DFT results

With PBEsol+SOC, we obtain for AgAl3CoNi (I4/mmm) (I4/mmm chemical order, 80% hetero-pairs) (remark: doubtful: it includes the strain energy of another functional's geometry) an energy relative to the I4/mmm ordering with 100% unlike pairs of -5.150 meV atom⁻¹.